First-principles data

tetragonal AuHf2Rh2 (space group P4/mbm, #127) / DFT (r2SCAN) / mean Bader effective charge Q_B of Hf: 1.73 e / mean Bader effective charge Q_B of Rh: -1.34 e / mean Bader effective charge Q_B of Au: -0.78 e
BaNi4Si12 (space group Im-3) / DFT (r2SCAN) / mean Bader effective charge Q_B of Ba: 1.13 e / mean Bader effective charge Q_B of Ni: -0.81 e / mean Bader effective charge Q_B of Si: 0.18 e
cubic PdRuScZr (space group F-43m, #216) / DFT (r2SCAN) / mean Bader effective charge Q_B of Sc: 1.55 e / mean Bader effective charge Q_B of Zr: 1.55 e / mean Bader effective charge Q_B of Ru: -1.70 e / mean Bader effective charge Q_B of Pd: -1.40 e
tetragonal GeMg2Ru5Si2 (space group P4/mbm, #127) / DFT (r2SCAN) / mean Bader effective charge Q_B of Mg: 1.63 e / mean Bader effective charge Q_B of Ru: -0.95 e / mean Bader effective charge Q_B of Ge: 0.19 e / mean Bader effective charge Q_B of Si: 0.65 e
monoclinic ScSiZn11 (space group C2/m, #12) / DFT (r2SCAN) / mean Bader effective charge Q_B of Sc: 1.51 e / mean Bader effective charge Q_B of Zn: -0.09 e / mean Bader effective charge Q_B of Si: -0.54 e
Sr2HfZrO6 (space group Fm-3m) / DFT (r2SCAN) / mean Bader effective charge Q_B of Sr: 1.65 e / mean Bader effective charge Q_B of Hf: 2.68 e / mean Bader effective charge Q_B of Zr: 2.66 e / mean Bader effective charge Q_B of O: -1.44 e
YCu2Si2 (space group P4/nmm) / DFT (r2SCAN) / mean Bader effective charge Q_B of Y: 1.72 e / mean Bader effective charge Q_B of Cu: -0.53 e / mean Bader effective charge Q_B of Si: -0.33 e
monoclinic Cl6CsK2Np (space group P21/c, #14) / r2SCAN+U / mean Bader effective charge Q_B of Cs: 0.88 e / mean Bader effective charge Q_B of K: 0.88 e / mean Bader effective charge Q_B of Np: 2.11 e / mean Bader effective charge Q_B of Cl: -0.79 e
hexagonal AgCe5Sn3 (space group P63/mcm, #193) / DFT (r2SCAN) / mean Bader effective charge Q_B of Ce: 1.19 e / mean Bader effective charge Q_B of Ag: -0.77 e / mean Bader effective charge Q_B of Sn: -1.72 e
hexagonal TaV5 (space group P63/mmc, #194) / DFT (r2SCAN) / mean Bader effective charge Q_B of Ta: 0.13 e / mean Bader effective charge Q_B of V: -0.03 e
trigonal GeSb4Se4 (space group P-3m1, #164) / r2SCAN+rVV10 / mean Bader effective charge Q_B of Ge: 0.71 e / mean Bader effective charge Q_B of Sb: 0.51 e / mean Bader effective charge Q_B of Se: -0.68 e
monoclinic AuO5Se2 (space group C2/c, #15) / r2SCAN+rVV10 / mean Bader effective charge Q_B of Au: 0.98 e / mean Bader effective charge Q_B of Se: 2.12 e / mean Bader effective charge Q_B of O: -1.04 e
rhombohedral INSr2 (space group R-3m, #166) / r2SCAN+rVV10 / mean Bader effective charge Q_B of Sr: 1.42 e / mean Bader effective charge Q_B of N: -2.01 e / mean Bader effective charge Q_B of I: -0.82 e
Gd5V2O12 (space group C2) / r2SCAN+U / mean Bader effective charge Q_B of Gd: 2.17 e / mean Bader effective charge Q_B of V: 2.27 e / mean Bader effective charge Q_B of O: -1.28 e
orthorhombic CoGe3Y2 (space group Pmm2, #25) / DFT (r2SCAN) / mean Bader effective charge Q_B of Y: 1.69 e / mean Bader effective charge Q_B of Co: -0.69 e / mean Bader effective charge Q_B of Ge: -0.90 e
triclinic Au5LaS4 (space group P-1, #2) / DFT (r2SCAN) / mean Bader effective charge Q_B of La: 1.98 e / mean Bader effective charge Q_B of Au: 0.13 e / mean Bader effective charge Q_B of S: -0.66 e